Calculated properties

CdSrBa$_{2}$Te$_{4}$ (space group Imma), Imma order with 62% unlike pairs
functional: DFT-PBEsol
hole mass (harmonic mean over directions): 0.313 m_e
energy relative to the P2/m order: 10.16 meV/atom